| crystal | space group | system | theory | remark | computed band gap Eg [eV] | experimental value |
|---|---|---|---|---|---|---|
| Ir8Rh2Co intermetallic | C2/m | (001)-oriented surface, 11.6 Å thick | HISS | - | 0.00 | - |
| titanium rhodium phosphide (TiRhP) | P-62m | - | DFT-PBEsol | - | 0.00 | - |
| Cd5S2Se3 | C2 | - | DFT-PBEsol | - | 0.66 | - |
| ScAuAg intermetallic | - | (110) film, thickness of about 7 Å, with substitution of the outermost Ag by Cd | GAM | - | 0.00 | - |
| lead cadmium sulfide (Pb4CdS5) | Immm | - | HISS | - | 1.22 | - |
| Rb2CaZn2SeS3 | Cm | - | DSH | - | 4.24 | - |
| Ag2HgGeS3Te(010) | Cm | 12.0 Å thick | hybrid DFT (HSE06) | - | 1.75 | - |
| γ-MnO2(001) | C2/m | 6.0 Å thick | hybrid DFT (HSE06) | not the ground state | 1.63 | bulk MnO2 (β, P42/mnm): band gap = 0.26 eV |
| cesium lead bromide (Cs2PbBr4) | C2/m | (100)-oriented surface, 12.5 Å thick | DFT (LDA) | - | 2.82 | - |
| PdAu4Ag4 | I4/mmm | (001) surface, 4.0 Å film | hybrid DFT (HSE06) | - | 0.00 | - |
| CuAl4 intermetallic | I4/mmm | (110)-oriented surface, 8.0 Å thick | DFT (LDA) | - | 0.00 | - |
| scandium manganese phosphide (ScMn4P2) | P4_2/mnm | - | r²SCAN+rVV10 | - | 0.00 | - |
| BaV2CoO8 | P-3 | - | hybrid DFT (HSE06) | doubtful: the run may have ended in a false, metastable or unconverged electronic or spin state | 2.28 | - |
| vanadium chromium selenide (V3CrSe8) | R-3m | sheet, 1 ML | DFT (r2SCAN) | - | 0.00 | - |
| PtNi3Al6 intermetallic | P3m1 | (11-20)-oriented surface, 4.1 Å thick | PBEsol+DMFT | - | 0.00 | - |
| ZnInSn intermetallic | F-43m | (110)-oriented surface, 9.3 Å thick | DFT (r2SCAN) | - | 0.00 | - |
| Mo2S3Te | Pmc2_1 | sheet, 2-layer | hybrid DFT (HSE06) | - | 0.84 | - |
| HfZr2Ru3Co3Al3 | Imm2 | - | HISS | - | 0.95 | - |
| RbNbS3 | Cmc21 | - | PBEsol+DMFT | - | 0.00 | - |
| LaTa2Ru3 intermetallic | P4/mmm | (110)-oriented surface, 8.9 Å thick | DFT-PBEsol | - | 0.00 | - |
| B2 ScAg(110) | Pm-3m | 14.4 Å thick | r²SCAN+rVV10 | - | 0.00 | - |
| ScTiCu4Al2 intermetallic | I4_1/amd | (110)-oriented surface, 6.4 Å thick | hybrid DFT (HSE06) | - | 0.00 | - |
| Sc2TiAs3 | I4/mmm | - | LDA (VWN) | - | 0.00 | - |
| KSnFBr2 | P2_1/m | - | vdW-DF2 | - | 2.88 | - |